DFT results

According to optB88-vdW//r²SCAN+rVV10, the reaction N-H* + Ru(cymene)(chd) → N-Ru(cymene)(chd·H)* (Ru(cymene)(chd) = (1,3-cyclohexadiene)(p-cymene)ruthenium) on AlN(0001), with NH2 on three in four of the top Al atoms and NH3 on the rest (1.00 nm² cell) (remark: not checked against measurements; includes a surface proton's move; the polar slab has an unscreened field) has a reaction energy (from the separated reactants to the adsorbed products, with the surface annealed) of 0.09 eV.
At the r²SCAN+rVV10 level, the band of the Ge-H stretch of GeH bonded to B, Ge and two Si (one mode per cell) at the reacting site after the step BH3(g) → BH2* + H* (at the two atoms of one dimer (bare Ge and bare Ge)) on clean, 2×1-reconstructed (001) face of silicon (2.4 nm² supercell) (remark: the product may have lower forms) shows a harmonic wavenumber of 2010 cm-1, an anharmonic wavenumber (Morse estimate) of 1926 cm-1 and a harmonic wavenumber with D in place of H of 1431 cm-1.